Calculated properties

| compound | functional | remark | result |
|---|---|---|---|
| F-43m GaP(100) on P-43m Cu3NbS4(100), fit 2 | r2SCAN+rVV10 with HSE06 band edges | - | ΔE_v (GaP relative to Cu₃NbS₄) 1.42 eV; ΔE_c (GaP relative to Cu₃NbS₄) 1.05 eV |
| KAuO₂ (010) on an InP (100) substrate | r2SCAN+rVV10 with HSE06 band edges | - | ΔE_v (KAuO₂ relative to InP) -1.87 eV; ΔE_c (KAuO₂ relative to InP) -0.357 eV |
| P63mc CdSe(10-10) on P63/m PrBr3(11-20) | r2SCAN+rVV10 with HSE06 band edges | 4f levels left out | ΔE_v (CdSe relative to PrBr₃) 1.45 eV; ΔE_c (CdSe relative to PrBr₃) -1.40 eV |
| Fm-3m NaCl(100) on Pnma CaZrO3(010) | r2SCAN+rVV10 with HSE06 band edges | - | ΔE_v (NaCl relative to CaZrO₃) -0.618 eV; ΔE_c (NaCl relative to CaZrO₃) 0.435 eV |